Simulation summary

With DFT (r2SCAN), we obtain for the tetragonal CdZn$_3$O$_4$ (100) surface (I-42m, #121) (slab thickness = 11.7 Å) a mean distance to the closest neighbouring atom of 1.939 angstrom, a z$_{max}$ − z$_{min}$ of the slab's atomic positions of 11.46 angstrom and a minimum distance between any two atoms of 1.794 angstrom.
With DFT (PBEsol), we obtain for a neutral Cu vacancy in a sheet of Cu2SnCl6 (36-atom cell, from the pure elements) a defect formation energy of 0.07 eV.
With PBEsol+D3, we obtain for BaSiO3 (R-3m) an electron effective mass m* of 0.40 m0.
With DFT (PBEsol), we obtain for the trigonal Mg$_6$Pd$_2$Zn (11-20) surface (P-3m1, #164) (slab thickness = 9.2 Å) (remark: doubtful) a density of electronic states g(E) within roughly 0.2 eV on either side of the Fermi level of 0.384 states/eV per atom.
Calculations on the tetragonal IrRhCoAl$_3$ (110) surface (P4mm, #99) (slab thickness = 8.3 Å) with hybrid DFT (HSE06) (remark: doubtful) yield a WF of 4.87 eV.
With WC, we obtain for monoclinic CaLaAlS$_4$ (P2$_1$/m, #11) (remark: doubtful: it includes the strain energy of another functional's geometry) an E$_f$ of -1.83 eV atom⁻¹.
Calculations on the (110) surface of RaO (Fm-3m) (22.1 Å film) with DFT (r2SCAN) yield a γ$_{surf}$ of 0.72 J/m2.
Calculations on the orthorhombic Ti$_3$AuAl$_2$ (010) surface (Cmmm, #65) (slab thickness = 11.7 Å) with MS-PBEl yield a WF of 3.98 eV.
With DFT (PBEsol), we obtain for the orthorhombic La$_2$CoPtGe$_4$ (010) surface (Amm2, #38) (slab thickness = 6.4 Å) a density of electronic states g(E) within roughly 0.2 eV on either side of the Fermi level of 0.974 states/eV per atom.
With HLE16, we obtain for V$_{Al}^{×}$ (next to 4 P) in orthorhombic GaAl$_5$P$_3$Sb$_3$ (Pmm2, #25) (24-site supercell) (remark: doubtful: the moment doesn't fit the electron count, so bands are partly filled on this k-mesh) a total spin magnetic moment of the cell of 2.669 μ_B and a largest local magnetic moment (spin contribution) of 0.413 μ_B.
With hybrid DFT (HSE06), we obtain for BaPdIn (C2/m) (remark: doubtful: it includes the strain energy of another functional's geometry) an E$_f$ of -0.72 eV atom⁻¹.
Calculations on the orthorhombic Ti$_2$Sn (001) surface (Cmcm, #63) (slab thickness = 6.6 Å) with DFT (PBEsol) yield a WF of 4.23 eV.
Calculations on Si substituting for As in Tl2CuAsO4 (P21) (1 in 4) with DFT (PBEsol) yield a substitutional energy of -3.72 eV.
With DFT (PBEsol), we obtain for orthorhombic Cu$_2$HgSnSe$_2$S$_2$ (Fmm2, #42) an E$_f$ of -0.30 eV atom⁻¹.
Calculations on In4Sn4Bi3Sb (P-43m) with PET-OMat-S (machine-learned potential) yield a bulk modulus B$_0$ of 34 GPa.
With DFT (PBEsol), we obtain for trigonal RaAlSiH (P3m1, #156) a median ħω of optical transitions of 2.588 eV.
Calculations on monoclinic PtCu$_5$ (C2/m, #12) with DFT (r2SCAN) yield an average nearest-neighbor distance around Cu (CN = 12) of 2.585 angstrom.
With DFT (r2SCAN), we obtain for V$_{Se}^{×}$ (site 1 of 6) in triclinic Ge$_8$SSe$_6$Te (P1, #1) (32-atom simulation cell, with respect to the elemental phases) (remark: doubtful: it relaxed to a cell whose proportions differ from the given one's by over 8%) a defect formation energy of 1.88 eV.
With DFT (PBEsol), we obtain for the rhombohedral RbNbCl$_6$ (11-20) surface (R-3m, #166) (slab thickness = 19.2 Å) (remark: doubtful: this method may have relaxed the cell to another structure than the given one) a γ$_{surf}$ of 0.03 J/m2.
With PET-OMat-S (machine-learned potential), we obtain for monoclinic SnSi$_6$C (Cm, #8) a V/N of 18.8 Å³/atom.
Calculations on V$_{P}^{×}$ (site 2 of 2) in triclinic In$_3$Ga$_5$P$_2$As$_6$ (P1, #1) (32-atom simulation cell, with respect to the elemental phases) with DFT (PBEsol) yield a defect formation energy of 2.45 eV.
Calculations on orthorhombic Pb$_2$CdSe$_2$Te (Immm, #71) with DFT (r2SCAN) yield an E$_f$ of -0.57 eV atom⁻¹.
Calculations on V$_{Ge}^{×}$ in tetragonal CaGeN (P4/nmm, #129) (24-site supercell) with hybrid DFT (HSE06) yield a density of electronic states g(E) within roughly 0.4 eV on either side of the Fermi level of 0.158 states/eV per atom.
Calculations on rhombohedral Ga$_7$AlAs$_7$Sb (R3m, #160) with DFT (PBEsol) yield a calculated energy separation between the highest filled and lowest empty states of 0.000 eV.